{"compound": "YSc2InN4", "space_group": "Cmmm", "system": "Cd(In) center, 1 in 6", "method": "DFT (r2SCAN)", "substitution energy [eV]": 1.9}
{"compound": "IrRhNi2", "space_group": "P4mm", "system": "Mn(Ni) center (next to 4 Ir and 8 Ni), 1 in 16", "method": "DFT (r2SCAN)", "remark": "doubtful", "substitution energy [eV]": -0.9}
{"compound": "Ti4VC2N3", "space_group": "R3m", "system": "Pb(Ti) center (site 1 of 4), 1 in 16", "method": "r2SCAN+SOC", "substitution energy [eV]": 9.8}
{"compound": "chalcopyrite ZnSiP2", "space_group": "I-42d", "system": "Pb substituting for Si, 1 in 8", "method": "DFT (r2SCAN)", "substitution energy [eV]": 1.7}
{"compound": "W2Cr2CN3", "space_group": "P-6m2", "system": "Si(C) center, 1 in 4", "method": "hybrid DFT (HSE06)", "substitution energy [eV]": 0.6}
{"compound": "In2GaP2Sb", "space_group": "Cm", "system": "Zn(In) center (next to 3 P and 1 Sb), 1 in 12", "method": "N12", "substitution energy [eV]": 0.0}
{"compound": "NpS2", "space_group": "P4/nmm", "system": "As(S) center (8-fold site), 1 in 16", "method": "DFT (LDA)", "remark": "doubtful: it includes the strain energy of another functional's geometry", "substitution energy [eV]": 0.3}
{"compound": "CsCl-type RuSi", "system": "Sb(Ru) center, 1 in 16", "method": "hybrid DFT (HSE06)", "remark": "doubtful: it includes the strain energy of another functional's geometry", "substitution energy [eV]": 7.8}
{"compound": "Cu2MnGaSe4", "space_group": "I-42m", "system": "Zn substituting for Ga, 1 in 4", "method": "MACE-MPA-0 (machine-learned potential)", "substitution energy [eV]": 0.4}
{"compound": "Mg3La4Ag", "space_group": "P4/mmm", "system": "In(Ag) center, 1 in 4", "method": "DFT (PBEsol)", "substitution energy [eV]": -0.5}
{"compound": "MgPd3O6", "space_group": "Cmmm", "system": "Li(Mg) center, 1 in 4", "method": "optB86b-vdW", "remark": "doubtful: it includes the strain energy of another functional's geometry", "substitution energy [eV]": 2.9}
{"compound": "Ag3Sn", "space_group": "Pm-3m", "system": "Au substituting for Ag, 1 in 24", "method": "PET-OMat-S (machine-learned potential)", "substitution energy [eV]": -0.2}